Computed values

(11-21)-oriented MgPdTeO6 surface (space group P321, No. 150) by r2SCAN meta-GGA (remark: may be polar) → surface energy 1.37 J/m2
AgScS2 (space group P3m1), (01-12) surface by r2SCAN meta-GGA → surface energy 0.50 J/m2
(111)-oriented TiVGe surface (space group P4/nmm, No. 129) by r2SCAN meta-GGA → surface energy 1.99 J/m2
(001)-oriented Ta2ReAu surface (space group P4/nmm, No. 129) by r2SCAN meta-GGA → surface energy 1.59 J/m2
(20-23)-oriented Ta2Co3Ga surface (space group P63/mmc, No. 194) by r2SCAN meta-GGA → surface energy 2.72 J/m2
(111)-oriented Heusler YPd2Sn surface by r2SCAN meta-GGA → surface energy 1.25 J/m2
(2-1-11)-oriented KNa11Rh6F36 surface (space group P3, No. 143) by r2SCAN meta-GGA (remark: may be polar) → surface energy 0.30 J/m2
(021)-oriented PdHf7O16 surface (space group Cc, No. 9) by r2SCAN meta-GGA → surface energy 1.57 J/m2
(100)-oriented Mn2Co3Ni surface (space group Cmmm, No. 65) by r2SCAN meta-GGA → surface energy 2.27 J/m2
(101)-oriented AgTiO2F surface (space group I4/mcm, No. 140) by r2SCAN meta-GGA → surface energy 0.43 J/m2
(10-12)-oriented SmCuPb surface (space group P63mc, No. 186), alternative termination by r2SCAN meta-GGA → surface energy 1.09 J/m2
(101)-oriented LaRu2ZnP surface (space group P4/nmm, No. 129) by r2SCAN meta-GGA → surface energy 1.59 J/m2
(10-14)-oriented Sr3AgAsTe2 surface (space group P63/mmc, No. 194) by r2SCAN+rVV10 → surface energy 0.79 J/m2
PbCu8Si3Se12 (space group P1), (010) surface by r2SCAN meta-GGA → surface energy 0.21 J/m2
(101)-oriented Li2MgCl4 surface (space group Imma, No. 74) by r2SCAN+rVV10 → surface energy 0.32 J/m2
LiSrBiMoO6 (space group P21/m), (100) surface by r2SCAN meta-GGA → surface energy 0.36 J/m2
BiCdO2I (space group P4mm), (001) surface by r2SCAN+D4 (remark: may be polar) → surface energy 0.78 J/m2
Ag2MgSiSe3S (space group Cm), (001) surface by r2SCAN meta-GGA → surface energy 0.32 J/m2
praseodymium(III) oxide (Pr2O3) (space group Ia-3, No. 206), (111) facet by r2SCAN meta-GGA → surface energy 0.89 J/m2
(10-12)-oriented Bi6Al5IrTe6O36 surface (space group P321, No. 150) by r2SCAN meta-GGA → surface energy 0.98 J/m2
(11-1)-oriented Mg2Si2As3P surface (space group C2, No. 5) by r2SCAN meta-GGA → surface energy 0.77 J/m2
PbCdBr4 (space group I41/a), (105) surface by r2SCAN+rVV10 (remark: perhaps lowered by a distortion) → surface energy 0.31 J/m2
(20-21)-oriented Ca27PdC27Se8 surface (space group P-6m2, No. 187) by r2SCAN meta-GGA (remark: may be polar) → surface energy 0.87 J/m2
Hf8N (space group Pnnm), (012) surface by r2SCAN meta-GGA → surface energy 2.23 J/m2
(11-20)-oriented Nb3SeS3 surface (space group P63/m, No. 176) by r2SCAN+rVV10 → surface energy 0.96 J/m2
(312)-oriented Be5Ge2Si3N10 surface (space group I-4, No. 82) by r2SCAN meta-GGA (remark: may be polar) → surface energy 3.57 J/m2
(100)-oriented CaLa2ZrO6 surface (space group P21, No. 4) by r2SCAN meta-GGA → surface energy 1.16 J/m2
(010)-oriented NbMoN3 surface (space group Cmcm, No. 63) by DFT (PBEsol) → surface energy 1.28 J/m2
K4Cu3NiS5 (space group Pm), (102) surface by r2SCAN meta-GGA → surface energy 0.22 J/m2
(100)-oriented LiCu3 surface (space group Pm-3m, No. 221) by r2SCAN meta-GGA → surface energy 1.34 J/m2
(3-1-21)-oriented Lu6Pt7Cu surface (space group R-3, No. 148) by r2SCAN meta-GGA → surface energy 1.45 J/m2
(11-22)-oriented TaMo3N6 surface (space group P63/mcm, No. 193) by r2SCAN meta-GGA → surface energy 2.17 J/m2